## trigonal AlGe2InSr (space group P3m1), Tl incorporated on the Al sublattice (TlAl), 1 out of 9
DFT (LDA) results
electronic density of states near the Fermi level (within about 0.4 eV): 0.167 states/eV per atom